First-principles data

According to rev-vdW-DF2//r2SCAN+rVV10, the reaction Hf(NMe2)2* + 2 F* → Hf vacancy + HfF2(NMe2)2(g) at a top Hf atom (originally bonded to 5 F and 1 O) on a-HfO<sub>2</sub> surface, F surface density 6.7 nm⁻² (1.19 nm² cell) (remark: not checked against measurements; one patch of a glass that a learned potential made; the surface is metastable, as it has a lower form) has a desorption energy of the volatile etch product of 4.08 eV.

At the r2SCAN+rVV10 level, the reaction Al(HCOO)2* + F* → Al vacancy + AlF(HCOO)2(g) at a top Al atom (originally bonded to 3 O and 3 F) on fluorinated (0001)-oriented alpha-phase Al<sub>2</sub>O<sub>3</sub>, fluorine areal density 15.3×10¹⁴ cm⁻² (1.37 nm² cell) (remark: not checked against measurements) shows a desorption energy of the volatile etch product of 3.31 eV.

At the ωB97M-V//r2SCAN+rVV10 level, the reaction ZrBr2* + 2 F* → Zr vacancy + ZrF2Br2(g) at a top Zr atom (originally bonded to 6 F) on β-ZrF4(-111) (1.80 nm² cell) (remark: not checked against measurements; a state may be metastable) shows a desorption energy of the volatile etch product of 2.26 eV.

At the ωB97M-V//r2SCAN+rVV10 level, the reaction Al(HCOO)3* → Al vacancy + Al(HCOO)3(g) at a top Al atom (originally bonded to 5 F) on amorphous-state AlF<sub>3</sub> (1.39 nm² cell) (remark: not checked against measurements; one site of one small amorphous model) shows a desorption energy of the volatile etch product of 4.36 eV.

At the rev-vdW-DF2//r2SCAN+rVV10 level, the reaction CoBr2* → Co vacancy + CoBr2(g) at a top Co atom (originally bonded to 5 Cl) on (10-14)-oriented CoCl<sub>2</sub> surface (1.49 nm² cell) (remark: not checked against measurements) shows a desorption energy of the volatile etch product of 2.15 eV.

According to r2SCAN+rVV10, the reaction Zn(HCOO)* + Cl* → Zn vacancy + ZnCl(HCOO)(g) at a top Zn atom (originally bonded to 4 Cl) on δ-ZnCl<sub>2</sub>(100) surface (1.82 nm² cell) (remark: not checked against measurements) has a desorption energy of the volatile etch product of 2.88 eV.

According to ωB97M-V//r2SCAN+rVV10, the reaction ZnCl2(CH3CN)* + 2 H* (on O) → Zn vacancy holding 2 H + ZnCl2(CH3CN)(g) at a top Zn atom (originally bonded to 3 O) on clean (10-10) facet of wurtzite-structure ZnO (1.34 nm² cell) (remark: not checked against measurements; a state may be metastable) has a desorption energy of the volatile etch product of 3.20 eV.

According to r2SCAN+rVV10, the reaction HfH2* + 2 F* → Hf vacancy + HfH2F2(g) at a top Hf atom (originally bonded to 6 F) on amorphous-state HfF<sub>4</sub> (1.39 nm² cell) (remark: not checked against measurements; one site of one small amorphous model) has a desorption energy of the volatile etch product of 3.23 eV.